DFT results

Q: What does vdW-DF-C09 give for a (001)-oriented film of VFe<sub>2</sub>Pt<sub>2</sub> (about 8 Å thick ({110} on the underlying tetragonal axes), with Ir for the outermost Pt) (remark: doubtful)?
A: The work function φ is 4.30 eV.

Q: What does HSE06 hybrid DFT give for the (10-10) surface of Cu3Ge (space group P63/mmc) (13.6 Å film)?
A: The work function φ is 4.59 eV.
Measurements on Cu3Ge (Pmmn) find a work function of 4.47 eV (epitaxial film on sapphire, average value, Kelvin probe force microscopy).

Q: What does GGA-PBEsol give for a Co<sub>2</sub>Pt<sub>2</sub>NiAl(1 1 0) slab (space group P4mm) (5.7 Å film)?
A: The work function φ is 5.13 eV.

Q: What does rMS-RPBEl give for a (110)-oriented film of TaMn (about 13 Å thick, with Ru for the outermost Mn)?
A: The work function φ is 4.69 eV.